Pb2SnNb3O9 (lead tin niobium oxide) (P4/mmm); SevenNet-l3i5 (machine-learned potential); G_VRH 55.82 GPa; polycrystalline Young's modulus (Hill) 150.8 GPa; stiffness matrix element C11 304.8 GPa; stiffness matrix element C12 101.5 GPa; stiffness matrix element C13 101.1 GPa; stiffness matrix element C33 303.6 GPa
Mn2GaAlSn2 (P4mm); MACE-MPA-0 (machine-learned potential); G_VRH 39.10 GPa; polycrystalline Young's modulus (Hill) 97.97 GPa; stiffness matrix element C11 116.9 GPa; stiffness matrix element C12 24.55 GPa; stiffness matrix element C13 45.15 GPa; stiffness matrix element C33 138.8 GPa
3C-SiC (F-43m); GFN1-xTB (tight binding); G_VRH 137.3 GPa; polycrystalline Young's modulus (Hill) 336.7 GPa; stiffness matrix element C11 330.1 GPa; stiffness matrix element C12 141.9 GPa; stiffness matrix element C44 176.9 GPa; Poisson's ratio (Voigt–Reuss–Hill average) 0.226; vs measured: shear modulus 168.3 GPa (β, cubic), Young's modulus 440 GPa (polycrystal, CVD, over 99.99% dense), C11 390 GPa (cubic), C12 142 GPa (β, single crystal, 298 K), C44 252 GPa (β (zincblende)), Poisson's ratio 0.16 (β, cubic, polycrystal, chemical vapor deposited)
BiSbSe3 (R3m); DFT-LDA; G_VRH 29.41 GPa; polycrystalline Young's modulus (Hill) 73.11 GPa; stiffness matrix element C11 100.8 GPa; stiffness matrix element C12 28.10 GPa; stiffness matrix element C13 30.71 GPa; stiffness matrix element C33 58.57 GPa